{"formula": "CaAg₂Sn₂", "sg": "C2/m", "xc": "DFT (r2SCAN)", "wavelength at the reflectance minimum [nm]": 700, "R_min at the reflectivity dip [%]": 40}
{"formula": "Ir₂AuIn₄", "sg": "R3̄m", "xc": "DFT (r2SCAN)", "ε″ (interband, 3 eV)": 12, "ε″ (interband, 5 eV)": 5.3}
{"formula": "MgPd₁₄Al", "sg": "P4/mmm", "xc": "DFT (r2SCAN)", "Al quadrupolar coupling magnitude [MHz]": 1.31, "highest nuclear quadrupole resonance frequency of aluminum [MHz]": 0.393}
{"formula": "ZnAlPS", "sg": "R3m", "xc": "DFT (r2SCAN)", "minimum Al–S interatomic distance [Å]": 2.31, "minimum Zn–P interatomic distance [Å]": 2.33}